1. ordered Sc2LiAl1.5Ga0.5 in Amm2: r2SCAN+rVV10 mean density of states in a window of roughly ±0.4 eV centred on EF 0.689 states/eV per atom, enthalpy of mixing ΔH_mix from the P4/mbm end members Sc2LiGa2 and Sc2LiAl2 1.571 meV per atom
2. orthorhombic TiNiSi, neutral Ni-on-Ti antisite defect, 24 atoms/cell: LDA mean density of states in a window of roughly ±0.4 eV centred on EF 0.687 states/eV per atom
3. LaCu4Ga6 in P-6m2, neutral Cu vacancy (9-fold site), 33 atoms/cell: PBEsol mean density of states in a window of roughly ±0.4 eV centred on EF 0.345 states/eV per atom
4. Pt2BiSe3 in R-3m, neutral Bi vacancy, 48-atom cell: r²SCAN mean density of states in a window of roughly ±0.4 eV centred on EF 0.383 states/eV per atom
5. WSi4C5 in P3m1, Ga substituting for Si (site 2 of 4), 1 in 16: r²SCAN mean density of states in a window of roughly ±0.4 eV centred on EF 0.187 states/eV per atom
6. HfZr2Ti3Sn3 in Amm2: PBEsol mean density of states in a window of roughly ±0.4 eV centred on EF 0.738 states/eV per atom, enthalpy of mixing ΔH_mix from the P-62m end members ZrTiSn and HfTiSn 0.142 meV per atom
7. ordered La4Ge2.5Sn0.5 in I-4, neutral La vacancy (3-fold site), 28 atoms/cell: PBEsol mean density of states in a window of roughly ±0.4 eV centred on EF 0.732 states/eV per atom
8. Ti5Cu3 in P4/mmm: PBEsol mean density of states in a window of roughly ±0.4 eV centred on EF 0.915 states/eV per atom